Task: estimate the r²SCAN shifted to the HSE06 gap result for Mg7Si8O22(O2) [C2/m, no. 12].
Answer: long-wavelength index of refraction 1.56, electronic contribution to the dielectric constant 2.42, n at 589 nm 1.57, long-wavelength Δn 0.022, Δn at 589 nm 0.023 and constringence 86

Task: estimate the r²SCAN shifted to the HSE06 gap result for BaAg8S5 [P21/m, no. 11].
Answer: long-wavelength index of refraction 2.80, electronic contribution to the dielectric constant 7.84, n at 589 nm 3.27, long-wavelength Δn 0.063, Δn at 589 nm 0.114 and energy at which direct absorption first reaches 1 per micrometre 2.08 eV

Q: What does r²SCAN shifted to the HSE06 gap give for Ag3Sc3ZrS8 [R-3m, no. 166]?
A: The long-wavelength index of refraction is 2.70, the electronic contribution to the dielectric constant is 7.28, the n at 589 nm is 2.98, the long-wavelength Δn is 0.121, the Δn at 589 nm is 0.199 and the energy at which direct absorption first reaches 1 per micrometre is 2.51 eV.

Task: estimate the r²SCAN+rVV10 shifted to the HSE06 gap result for TlAlI4 [P21/c, no. 14].
Answer: long-wavelength index of refraction 2.08, electronic contribution to the dielectric constant 4.34, n at 589 nm 2.17, long-wavelength Δn 0.016, Δn at 589 nm 0.020 and constringence 18

Task: estimate the r²SCAN+U shifted to the HSE06 gap result for ZnFeF5·2H2O [Imma].
Answer: long-wavelength index of refraction 1.50, electronic contribution to the dielectric constant 2.25, n at 589 nm 1.51, long-wavelength Δn 0.025, Δn at 589 nm 0.024 and constringence 48

Q: What does r²SCAN shifted to the HSE06 gap give for KAg(SO4)2 [P-1, no. 2]?
A: The long-wavelength index of refraction is 2.17, the electronic contribution to the dielectric constant is 4.70, the n at 589 nm is 3.05, the long-wavelength Δn is 0.865, the Δn at 589 nm is 2.278 and the energy at which direct absorption first reaches 1 per micrometre is 2.18 eV.

Task: estimate the r²SCAN shifted to the HSE06 gap result for Ag5(PO4)Se [P4/nmm, no. 129].
Answer: long-wavelength index of refraction 2.41, electronic contribution to the dielectric constant 5.79, n at 589 nm 2.63, long-wavelength Δn 0.097, Δn at 589 nm 0.125 and energy at which direct absorption first reaches 1 per micrometre 1.72 eV

Q: What does r²SCAN shifted to the HSE06 gap give for BaSr3N2H2 [Cm]?
A: The long-wavelength index of refraction is 2.26, the electronic contribution to the dielectric constant is 5.11, the n at 589 nm is 2.48, the long-wavelength Δn is 0.034, the Δn at 589 nm is 0.060 and the energy at which direct absorption first reaches 1 per micrometre is 2.59 eV.

Task: estimate the r²SCAN+U shifted to the HSE06 gap result for BaCaFe4O7 [Cc, no. 9].
Answer: long-wavelength index of refraction 2.05, electronic contribution to the dielectric constant 4.20, n at 589 nm 2.33, long-wavelength Δn 0.017, Δn at 589 nm 0.203 and energy at which direct absorption first reaches 1 per micrometre 2.11 eV

Q: What does r²SCAN shifted to the HSE06 gap give for AcGeF7 [P21/m, no. 11]?
A: The long-wavelength index of refraction is 1.46, the electronic contribution to the dielectric constant is 2.13, the n at 589 nm is 1.47, the long-wavelength Δn is 0.013, the Δn at 589 nm is 0.013 and the constringence is 100.

Task: estimate the r²SCAN+U+rVV10 shifted to the HSE06 gap result for SrMnSn2Br8 [P2/m, no. 10].
Answer: long-wavelength index of refraction 2.12, electronic contribution to the dielectric constant 4.48, n at 589 nm 2.23, long-wavelength Δn 0.025, Δn at 589 nm 0.044 and constringence 13

Q: What does r²SCAN+rVV10 shifted to the HSE06 gap give for OsBr5 [P-1, no. 2]?
A: The long-wavelength index of refraction is 2.92, the electronic contribution to the dielectric constant is 8.52, the n at 589 nm is 2.88, the long-wavelength Δn is 0.321, the Δn at 589 nm is 0.353 and the energy at which direct absorption first reaches 1 per micrometre is 1.40 eV.

Task: estimate the r²SCAN+rVV10 shifted to the HSE06 gap result for C18H15NO5 [Cc, no. 9].
Answer: long-wavelength index of refraction 1.71, electronic contribution to the dielectric constant 2.93, n at 589 nm 1.75, long-wavelength Δn 0.202, Δn at 589 nm 0.227 and constringence 26

Task: estimate the r²SCAN shifted to the HSE06 gap result for PbGaF5 [I4/m, no. 87].
Answer: long-wavelength index of refraction 1.64, electronic contribution to the dielectric constant 2.69, n at 589 nm 1.66, long-wavelength Δn 0.012, Δn at 589 nm 0.012 and constringence 50

Task: estimate the r²SCAN+rVV10 shifted to the HSE06 gap result for PbFCl-type lead fluoroiodide.
Answer: long-wavelength index of refraction 2.34, electronic contribution to the dielectric constant 5.49, n at 589 nm 2.47, long-wavelength Δn 0.263, Δn at 589 nm 0.323 and energy at which direct absorption first reaches 1 per micrometre 3.62 eV

Q: What does r²SCAN shifted to the HSE06 gap give for melilite-type Ba2CdGe2O7?
A: The long-wavelength index of refraction is 1.75, the electronic contribution to the dielectric constant is 3.05, the n at 589 nm is 1.77, the long-wavelength Δn is 0.025, the Δn at 589 nm is 0.025 and the constringence is 41.

Q: What does r²SCAN+rVV10 shifted to the HSE06 gap give for Cs2PbBe2Se4 [C2/m, no. 12]?
A: The long-wavelength index of refraction is 2.43, the electronic contribution to the dielectric constant is 5.92, the n at 589 nm is 2.64, the long-wavelength Δn is 0.214, the Δn at 589 nm is 0.341 and the energy at which direct absorption first reaches 1 per micrometre is 2.39 eV.

Q: What does r²SCAN+U shifted to the HSE06 gap give for CaMo(BO3)2 [C2/c, no. 15]?
A: The long-wavelength index of refraction is 1.93, the electronic contribution to the dielectric constant is 3.72, the n at 589 nm is 2.06, the long-wavelength Δn is 0.118, the Δn at 589 nm is 0.190 and the energy at which direct absorption first reaches 1 per micrometre is 2.16 eV.

Q: What does r²SCAN+U shifted to the HSE06 gap give for Ba3Sn2MoO9 [C2/m]?
A: The long-wavelength index of refraction is 2.11, the electronic contribution to the dielectric constant is 4.44, the n at 589 nm is 2.17, the long-wavelength Δn is 0.052, the Δn at 589 nm is 0.065 and the energy at which direct absorption first reaches 1 per micrometre is 3.21 eV.

Task: estimate the r²SCAN shifted to the HSE06 gap result for Sr3Th2PuN6 [C2/m, no. 12].
Answer: long-wavelength index of refraction 2.67, electronic contribution to the dielectric constant 7.11, n at 589 nm 2.82, long-wavelength Δn 0.285, Δn at 589 nm 0.398 and energy at which direct absorption first reaches 1 per micrometre 1.44 eV

Q: What does r²SCAN+rVV10 shifted to the HSE06 gap give for Rb3ScAs2 [Ibam]?
A: The long-wavelength index of refraction is 2.38, the electronic contribution to the dielectric constant is 5.67, the n at 589 nm is 3.00, the long-wavelength Δn is 0.146, the Δn at 589 nm is 0.421 and the energy at which direct absorption first reaches 1 per micrometre is 2.03 eV.

Q: What does r²SCAN shifted to the HSE06 gap give for Ba3YPtRuO9 [C2/m, no. 12]?
A: The long-wavelength index of refraction is 2.31, the electronic contribution to the dielectric constant is 5.33, the n at 589 nm is 2.66, the long-wavelength Δn is 0.236, the Δn at 589 nm is 0.783 and the energy at which direct absorption first reaches 1 per micrometre is 1.77 eV.

Task: estimate the r²SCAN shifted to the HSE06 gap result for GaBF4 [Pnma].
Answer: long-wavelength index of refraction 1.56, electronic contribution to the dielectric constant 2.42, n at 589 nm 1.58, long-wavelength Δn 0.010, Δn at 589 nm 0.012 and constringence 35

Q: What does r²SCAN shifted to the HSE06 gap give for K2PbNpO6 [Fm-3m, no. 225]?
A: The long-wavelength index of refraction is 2.18, the electronic contribution to the dielectric constant is 4.74, the n at 589 nm is 2.29, the energy at which direct absorption first reaches 1 per micrometre is 3.19 eV, the calculated E_onset − Eg is 0.57 eV and the energy at which direct absorption first reaches 10 per micrometre is 3.55 eV.

Task: estimate the r²SCAN+U shifted to the HSE06 gap result for Ce2MnO4 [Fd-3m, no. 227].
Answer: long-wavelength index of refraction 2.01, electronic contribution to the dielectric constant 4.04, n at 589 nm 2.14, energy at which direct absorption first reaches 1 per micrometre 1.94 eV, calculated E_onset − Eg 0.05 eV and energy at which direct absorption first reaches 10 per micrometre 5.15 eV

Q: What does r²SCAN+rVV10 shifted to the HSE06 gap give for Rb2TiSe3 [Cmcm, no. 63]?
A: The long-wavelength index of refraction is 2.39, the electronic contribution to the dielectric constant is 5.70, the n at 589 nm is 2.34, the long-wavelength Δn is 0.439, the Δn at 589 nm is 0.461 and the energy at which direct absorption first reaches 1 per micrometre is 1.66 eV.

Q: What does r²SCAN+rVV10 shifted to the HSE06 gap give for C13H14O2S2 [P-1, no. 2]?
A: The long-wavelength index of refraction is 1.85, the electronic contribution to the dielectric constant is 3.44, the n at 589 nm is 1.93, the long-wavelength Δn is 0.183, the Δn at 589 nm is 0.229 and the constringence is 13.

Task: estimate the r²SCAN shifted to the HSE06 gap result for La2Ag2O2TeS [P4mm].
Answer: long-wavelength index of refraction 2.61, electronic contribution to the dielectric constant 6.80, n at 589 nm 2.86, long-wavelength Δn 0.040, Δn at 589 nm 0.000 and energy at which direct absorption first reaches 1 per micrometre 2.08 eV

Task: estimate the r²SCAN shifted to the HSE06 gap result for CdTh2N2Se2 [P42/nmc].
Answer: long-wavelength index of refraction 2.69, electronic contribution to the dielectric constant 7.26, n at 589 nm 2.92, long-wavelength Δn 0.041, Δn at 589 nm 0.069 and energy at which direct absorption first reaches 1 per micrometre 2.47 eV

Q: What does r²SCAN+U+rVV10 shifted to the HSE06 gap give for Sr3VBr8 [C222, no. 21]?
A: The long-wavelength index of refraction is 1.71, the electronic contribution to the dielectric constant is 2.91, the n at 589 nm is 1.73, the long-wavelength Δn is 0.018, the Δn at 589 nm is 0.020 and the constringence is 37.

Task: estimate the r²SCAN shifted to the HSE06 gap result for Bi2Ti2O7 [Ima2].
Answer: long-wavelength index of refraction 2.41, electronic contribution to the dielectric constant 5.80, n at 589 nm 2.52, long-wavelength Δn 0.019, Δn at 589 nm 0.024 and constringence 17

Task: estimate the r²SCAN shifted to the HSE06 gap result for Ba3Rh2RuO9 [R3m, no. 160].
Answer: long-wavelength index of refraction 2.82, electronic contribution to the dielectric constant 7.95, n at 589 nm 2.91, long-wavelength Δn 0.794, Δn at 589 nm 0.319 and energy at which direct absorption first reaches 1 per micrometre 1.51 eV